When the (101) Cu$_{2}$InBSe$_{4}$ surface in I$\bar{4}$, #82 (Se termination above B, from the bulk band edges) is calculated with r2SCAN, the ionisation energy is 5.3 eV.
When the (010) CuHgSCl surface in Pmma, #51 (HgS termination above CuCl, from the bulk band edges) is calculated with r2SCAN+rVV10, the ionisation energy is 4.7 eV.